Simulation summary

Crystal & Case & Theory & Remark & Result \\
\hline
reaction Ni(Cp)* → Ni(cyclo[CCHCHCHCH])* + H* on Al-terminated NiAl(100) & - & harmonic transition-state theory on rev-vdW-DF2 & this method missed its lab check on barriers & log10 of the rate constant of the forward reaction in s⁻¹ at 200 °C -0.9; log10 of the rate constant of the forward reaction in s⁻¹ at 300 °C 1.4; log10 of the rate constant of the forward reaction in s⁻¹ at 400 °C 3.1; log10 of the reverse rate constant in s⁻¹ at 300 °C, per site at unit coverages 1.6 \\
the reaction MoO2Br2* → MoOBr2* + O* on Si-terminated tetragonal MoSi2(112) precovered with 19.4 Mo per nm² & 1.24 nm² cell & harmonic transition-state theory on optB88-vdW//rev-vdW-DF2 & the same calculation in rev-vdW-DF2 missed its lab check on clean surfaces' barriers; the surface itself rearranges; an adsorbed state may be short-lived; it may split as it lands; the barrier may be far too high, as the path may not begin at the reactant's lowest pose; may be too fast, as any rise to the separated fragments isn't counted & log10 of the rate constant of the forward reaction in s⁻¹ at 200 °C 2.0; log10 of the rate constant of the forward reaction in s⁻¹ at 300 °C 3.9; log10 of the rate constant of the forward reaction in s⁻¹ at 400 °C 5.3 \\
reaction Ru(hfac)2(CO)2* → Ru(hfac)2(CO)* + CO* on Ru(0001) precovered with 13.2 Al per nm² & 1.59 nm² cell, hfac: hexafluoroacetylacetonate & harmonic transition-state theory on RPBE//rev-vdW-DF2 & the surface itself rearranges; an adsorbed state may be short-lived; the search may have missed a lower arrangement of the layer; may be too fast, as any rise to the separated fragments isn't counted & log10 of the rate constant of the forward reaction in s⁻¹ at 200 °C 8.0; log10 of the rate constant of the forward reaction in s⁻¹ at 300 °C 8.8; log10 of the rate constant of the forward reaction in s⁻¹ at 400 °C 9.3 \\
reaction Ir(MeCp)(cod)* → Ir(cyclo[CCH2CH2CHCHCH2CH2CH])(MeCp)* + H* on Ir(111) precovered with 5.6 CO per nm² & 1.61 nm² cell, cod: 1,5-cyclooctadiene & harmonic transition-state theory on rev-vdW-DF2 & this method missed its lab check on clean surfaces' barriers; may be too fast, as any rise to the separated fragments isn't counted & log10 of the rate constant of the forward reaction in s⁻¹ at 200 °C 8.4; log10 of the rate constant of the forward reaction in s⁻¹ at 300 °C 9.2; log10 of the rate constant of the forward reaction in s⁻¹ at 400 °C 9.9 \\
reaction TaH(Cp)* → TaH* + (Cp)* on N-terminated ε-TaN(10-11) & - & harmonic transition-state theory on RPBE//rev-vdW-DF2 & a much lower path may exist; only an estimate, as no saddle converged & log10 of the rate constant of the forward reaction in s⁻¹ at 200 °C -11.5; log10 of the rate constant of the forward reaction in s⁻¹ at 300 °C -7.2; log10 of the rate constant of the forward reaction in s⁻¹ at 400 °C -4.2; log10 of the reverse rate constant in s⁻¹ at 300 °C, per site at unit coverages 8.9 \\
step in which adsorbed CH$_3$C(O)$_2$CHC(CH$_2$)O and adsorbed O react to give adsorbed CH$_3$C(O)$_2$CHC(CH)O and adsorbed OH on Rh(100) & - & harmonic transition-state theory on RPBE//rev-vdW-DF2 & - & log10 of the forward rate coefficient in s⁻¹ per surface site at 200 °C, for unit coverages of the reactants -0.6; log10 of the forward rate coefficient in s⁻¹ per surface site at 300 °C, for unit coverages of the reactants 1.7; log10 of the forward rate coefficient in s⁻¹ per surface site at 400 °C, for unit coverages of the reactants 3.3; log10 of the reverse rate constant in s⁻¹ at 300 °C, per site at unit coverages 2.6 \\
the reaction chd* → cyclo[CH2CHCHCHCHCH]* + H* on Mo(110) precovered with 3.6 N(CH3)2 per nm² & 1.12 nm² cell, chd: 1,3-cyclohexadiene & harmonic transition-state theory on rev-vdW-DF2 & this method missed its lab check on clean surfaces' barriers; the layer rearranges into a higher form than its reference, and a lower one may exist; may be too fast, as any rise to the separated fragments isn't counted & log10 of the rate constant of the forward reaction in s⁻¹ at 200 °C 11.8; log10 of the rate constant of the forward reaction in s⁻¹ at 300 °C 12.0; log10 of the rate constant of the forward reaction in s⁻¹ at 400 °C 12.2 \\
loss of one H atom from adsorbed Hf(NH2)F2 to the Hf/N-terminated HfN(100) surface, leaving Hf(NH)F2* and H* & - & harmonic transition-state theory on RPBE//rev-vdW-DF2 & the barrier may be too low, as DFT didn't follow the whole path & log10 of the rate constant of the forward reaction in s⁻¹ at 200 °C 5.3; log10 of the rate constant of the forward reaction in s⁻¹ at 300 °C 6.6; log10 of the rate constant of the forward reaction in s⁻¹ at 400 °C 7.6; log10 of the reverse rate constant in s⁻¹ at 300 °C, per site at unit coverages 2.2 \\